First-principles data

Crystal  Case  Theory  Remark  Thermodynamic charge-state transition energy (+2/+1) measured from the valence band top of 4H-SiC [eV]  E_CBM − ε(+2/+1) in 4H-SiC [eV]  (+2/+1) charge transition level above the VBM of amorphous SiO₂ [eV]  Trap depth below the conduction band of amorphous SiO₂, +2/+1 transition [eV]
O vacancy near the SiO₂ interface on the polar faces of 4H-SiC (model 3)  4.4 Å into the amorphous SiO2 from interface 2, the C face, (000-1), of 4H-SiC against SiO2, at a site bonded to 2 Si  HSE  one site in one model; a metastable level; this method missed its lab check  0.58  2.56  3.09  4.38